First-principles data

2H-aluminum nitride, Zr at the Al position (Zr_{Al}) | hybrid DFT (HSE06) (remark: this method missed its lab check) | highest stable charge state: 1 e | lower end of the stable charge-state range: -1 e
interstitial W in amorphous Cu₅₀Ta₅₀, largest-void insertion with ionic relaxation, mean of the per-site values | DFT (r2SCAN) (remark: a learned potential made the glass) | Bader charge of W at the transition state of the easiest hop: -0.47 e | atoms-in-molecules (AIM) volume of W at the saddle of the easiest diffusion jump: 18.4 Å³ | W magnetic moment at the saddle point of the easiest hop: 0.0 μ_B | W nearest-neighbor distance in the transition state of the easiest hop: 2.44 Å
an isolated pair of neutral He and Pb atoms, lowest electronic state found, relative to the separate atoms | scalar-relativistic ωB97M-V (remark: not checked against measurements) | energy relative to the separated atoms at R = 0.1 Å: 9941.2 eV | energy relative to the separated atoms at R = 0.125 Å: 6763.0 eV | energy relative to the separated atoms at R = 0.15 Å: 4806.4 eV | energy relative to the separated atoms at R = 0.2 Å: 2677.0 eV | energy relative to the separated atoms at R = 0.25 Å: 1659.9 eV | energy relative to the separated atoms at R = 0.3 Å: 1104.7 eV
low quartz (silica), Sc at the Si position (Sc_{Si}), charge 0, spin 1/2, about C1 symmetry, nucleus: O with 1 Si at 1.67 Å and 1 Sc at 2.11 Å, with the most spin | DD-PBE0 on HSE06 geometries (remark: HSE06, which gave the structure, may spread the hole too far) | isotropic part of the ¹⁷O hyperfine tensor: -56.3 MHz | ¹⁷O anisotropic hfi parameter (A∥ − a)/2: -134 MHz | ¹⁷O quadrupole coupling constant: -15.4 MHz | Voronoi spin population of the atom: 0.909 electrons
SiO₂ layer on the 4H-SiC(1-100) surface, O atom (bonded to 2 Si at 1.61 to 1.62 Å with an angle of 147°; 6.0 Å into the amorphous SiO2 from the interface) in a stack | HSE06 ΔSCF (remark: atoms' shifts narrowly missed their lab check; one small model of the interface) | core-level shift (CLS) of O 1s from its mean binding energy at interior sites of the amorphous SiO₂: 0.02 eV
an O vacancy holding one H in amorphous InGaZnO4 (cooled at 3 K/ps), 22 sampled sites that can trap electrons, Fermi level at the conduction band minimum | HSE06 (relaxed in HSE06) (remark: a learned potential made the glass; not checked against measurements) | percentage of sites whose stable charge state is +1: 100 %
filled beta-Mn-type Mo₃NNi₂, r²SCAN geometry | HSE06 + Boltzmann transport with a constant mean free path (remark: the same calculation in r2SCAN missed its lab check; may not be converged) | apparent Hall density at T = 295 K based on the magnitude of the average R_H: 1.47 ×10²² cm⁻³ | 295 K Hall mobility per nm of MFP: 0.997 cm²/(V s)
diamond cubic silicon, Re interstitial (Reᵢ), charge 0, spin 1/2, about D2 symmetry, nucleus: Re with 10 Si at 2.45 to 2.73 Å, part of the defect and with the most spin | r²SCAN on HSE06 geometries (remark: sensitive to the k-mesh) | Voronoi spin population of the atom: 0.273 electrons
gas-phase dissociative ionization e⁻ + Hf(tBu)Cl3 → Hf(tBu)Cl2 + Cl⁺ + 2 e⁻ | ωB97M-V//ωB97X-D3(BJ) (remark: not checked against measurements) | E_th (thermochemical, 0 K): 18.42 eV
polar orthorhombic (Pca21) HfO2 with Cd on 6.25% of the cation sites and compensating vacancies on 3.12% of the O sites, stress-free, one quasi-random Hf30Cd2O62 cell, single domain, axis 1 the long one and 3 along the polarization as counted from fluorite | DFT (r2SCAN) (remark: not checked against measurements) | elastic tensor component C11: 357 GPa | elastic tensor component C22: 374 GPa | elastic tensor component C33: 383 GPa | elastic tensor component C23: 129 GPa | elastic tensor component C13: 114 GPa | elastic tensor component C12: 139 GPa
AlH3(N(CH3)3) adsorbed on Al/Ni-terminated NiAl(110) precovered with 2.4 acac per nm², 1.64 nm² cell, acac: acetylacetonate | r²SCAN+rVV10//rev-vdW-DF2 (remark: the same calculation in rev-vdW-DF2 missed its lab check on clean surfaces) | E_ads (negative if bound): -2.17 eV
gas-phase ion-pair formation e⁻ + GaMeF2 → GaF2⁻ + CH3⁺ + e⁻ | PBE0-D3(BJ)//ωB97X-D3(BJ) (remark: not checked against measurements) | E_th (thermochemical, 0 K): 10.43 eV
gas-phase dissociative ionization e⁻ + GaBr3(NCMe) → GaBr2(NCMe) + Br⁺ + 2 e⁻, NCMe: acetonitrile | B2GP-PLYP-D3(BJ)//ωB97X-D3(BJ) (remark: not checked against measurements) | E_th (thermochemical, 0 K): 15.48 eV
the reaction CHNC(CH3)NC* → CNC(CH3)NC* + H* on Ni(111) | r²SCAN+rVV10//rev-vdW-DF2 (remark: the same calculation in rev-vdW-DF2 missed its lab check) | intrinsic activation energy of the surface step, from the adsorbed reactant: 0.17 eV
indium zinc oxide (amorphous, 1 In per 5 Zn), Zn atom (bonded to 4 O; 2.53 Å from the defect) at interstitial H (charge +1; as a hydroxyl; nearest metals Zn at 2.4 Å, Zn at 2.5 Å, Zn at 2.5 Å, Zn at 2.6 Å and Zn at 2.7 Å) | LAK on r²SCAN geometries (remark: such values missed their lab check; a learned potential made the glass; includes a lasting rearrangement of the glass) | zinc-67 quadrupolar coupling C_Q: -20.3 MHz
Ru(0001) (clean surface), C atom (bonded to 3 H and Al, and to Ru of the surface; C-Al 2.11 Å, C-surface Ru 2.34 Å) of intact adsorbed AlMe3, surface coverage 0.99 nm⁻² | RPBE ΔSCF on r²SCAN+rVV10 geometries (remark: its lab check passed, but had no case like this; at best metastable, as a reacted form is lower) | C 1s core-electron binding energy (CEBE) from E_F on a scale anchored to one measured line: 284.02 eV